First-principles data

[r2SCAN meta-GGA] C15 TiCo2, substitutional Mg impurity at the Ti site, 1 in 8: substitutional energy = 1.0 eV